Calculated properties

BOF (boron oxyfluoride) (Pca2_1); r²SCAN; electronic permittivity: 2.17; lowest optical vibration at Γ: 137 cm⁻¹; highest vibration at Γ, with the longitudinal shift: 1415 cm⁻¹